Crystal	Space group	Case	Method	Remark	ΔH_soln (at solute saturation) [eV]	Volume change ΔV [Å³ per solute atom]
CaZnGe	P6_3/mmc, no. 194	dilute Ga impurity	r2SCAN	it replaces Ge	0.13	1.5